Calculated properties

Calculations on the unimolecular decomposition of Mo(O)HCl(g) to MoOCl(g) and H(g) with B2GP-PLYP-D3(BJ)//ωB97X-D3(BJ) (remark: not checked against measurements) yield a bond dissociation energy at 0 K of 2.87 eV.
Calculations on the gas-phase dissociation YCl2(NHMe) → YCl(NHMe) + Cl with CCSD(T)//ωB97X-D3(BJ) (remark: not checked against measurements) yield a bond dissociation energy at 0 K of 5.38 eV.
With B2GP-PLYP-D3(BJ)//ωB97X-D3(BJ), we obtain for the unimolecular decomposition of CH2Br(g) to CHBr(g) and H(g) (remark: not checked against measurements; a ground state's spin is unsure) a bond dissociation energy at 0 K of 4.40 eV.
With B2GP-PLYP-D3(BJ)//ωB97X-D3(BJ), we obtain for the gas-phase dissociation GaMe2Cl → GaMeCl + CH3 (remark: not checked against measurements) a bond dissociation energy at 0 K of 3.15 eV.
Calculations on the unimolecular decomposition of CuHCl(g) to CuCl(g) and H(g) with ωB97M-V//ωB97X-D3(BJ) (remark: not checked against measurements; the double hybrid and the other functionals disagree) yield a bond dissociation energy at 0 K of 1.47 eV.
Calculations on the gas-phase dissociation GaMe3(NMe3) → GaMe3 + NMe3 with B2GP-PLYP-D3(BJ)//ωB97X-D3(BJ) (remark: not checked against measurements) yield a bond dissociation energy at 0 K of 0.94 eV.
Calculations on the unimolecular gas-phase decomposition of Y(SiH3)3 to Y(SiH3)2 + SiH3 with B2GP-PLYP-D3(BJ)//ωB97X-D3(BJ) (remark: not checked against measurements) yield a bond dissociation energy at 0 K of 2.35 eV.
Calculations on the unimolecular decomposition of TaOCl3(g) to TaCl3(g) and O(g) with r2SCAN-D4//ωB97X-D3(BJ) (remark: not checked against measurements; a ground state's spin is unsure) yield a bond dissociation energy at 0 K of 8.26 eV.
Calculations on the gas-phase dissociation GaCl2(Me-amd) → GaCl2 + Me-amd (Me-amd: N,N'-dimethylacetamidinato) with PBE0-D3(BJ)//ωB97X-D3(BJ) (remark: not checked against measurements) yield a bond dissociation energy at 0 K of 4.00 eV.
Calculations on the unimolecular decomposition of ZrCl2(g) to ZrCl(g) and Cl(g) with r2SCAN-D4//ωB97X-D3(BJ) (remark: not checked against measurements; a ground state's spin is unsure) yield a bond dissociation energy at 0 K of 5.29 eV.
Calculations on the gas-phase dissociation nacnac → CH3NC(CH3)CHC(CH3)N + CH3 (parent molecule: the neutral radical of the N,N'-dimethyl-2,4-pentanediiminato ligand) with r2SCAN-D4//ωB97X-D3(BJ) (remark: not checked against measurements) yield a bond dissociation energy at 0 K of 2.73 eV.
Calculations on the unimolecular decomposition of ZrOCl2(g) to ZrCl2(g) and O(g) with r2SCAN-D4//ωB97X-D3(BJ) (remark: not checked against measurements) yield a bond dissociation energy at 0 K of 7.56 eV.
With r2SCAN-D4//ωB97X-D3(BJ), we obtain for the unimolecular decomposition of PHCl2(g) to PCl2(g) and H(g) (remark: not checked against measurements) a bond dissociation energy at 0 K of 2.89 eV.
With r2SCAN-D4//ωB97X-D3(BJ), we obtain for the gas-phase dissociation Ru(EtCp)Et(CO) → Ru(EtCp)Et + CO (remark: not checked against measurements) a bond dissociation energy at 0 K of 2.56 eV.
With ωB97M-V//ωB97X-D3(BJ), we obtain for the unimolecular decomposition of TaClBr2(g) to TaClBr(g) and Br(g) (remark: not checked against measurements; a ground state's spin is unsure) a bond dissociation energy at 0 K of 4.05 eV.
With CCSD(T)//ωB97X-D3(BJ), we obtain for the gas-phase dissociation YO(OH) → YO + OH (remark: not checked against measurements) a bond dissociation energy at 0 K of 4.56 eV.
With B2GP-PLYP-D3(BJ)//ωB97X-D3(BJ), we obtain for W–PF3 bond cleavage in gas-phase W(PF3) (remark: not checked against measurements; includes a large, rough spin-orbit shift; a ground state's spin is unsure) a bond dissociation energy at 0 K of 1.16 eV.
Calculations on the unimolecular gas-phase decomposition of SnF4(C2H4) to SnF4 + C2H4 with r2SCAN-D4//ωB97X-D3(BJ) (remark: not checked against measurements) yield a bond dissociation energy at 0 K of 0.42 eV.
Calculations on the gas-phase dissociation MgH(OiPr) → MgH + OiPr with B2GP-PLYP-D3(BJ)//ωB97X-D3(BJ) (remark: not checked against measurements) yield a bond dissociation energy at 0 K of 4.26 eV.
With B2GP-PLYP-D3(BJ)//ωB97X-D3(BJ), we obtain for vapor-phase C2F5CH=CH2 splitting into neutral CF3CF2CHCH and H fragments (parent molecule: 3,3,4,4,4-pentafluoro-1-butene) (remark: not checked against measurements) a bond dissociation energy at 0 K of 4.74 eV.
Calculations on the gas-phase dissociation V(OMe)3 → V(OMe)2 + OCH3 with r2SCAN-D4//ωB97X-D3(BJ) (remark: not checked against measurements) yield a bond dissociation energy at 0 K of 3.42 eV.
With B2GP-PLYP-D3(BJ)//ωB97X-D3(BJ), we obtain for the gas-phase dissociation BBr2(SH) → BBr(SH) + Br (remark: not checked against measurements) a bond dissociation energy at 0 K of 4.18 eV.
With r2SCAN-D4//ωB97X-D3(BJ), we obtain for the gas-phase dissociation AuMe(PMe3) → Au(PMe3) + CH3 (remark: not checked against measurements) a bond dissociation energy at 0 K of 3.05 eV.
Calculations on the gas-phase dissociation CoH2F → CoH2 + F with PBE0-D3(BJ)//ωB97X-D3(BJ) (remark: not checked against measurements; a ground state's spin is unsure; a species has a lower, rearranged form) yield a bond dissociation energy at 0 K of 2.99 eV.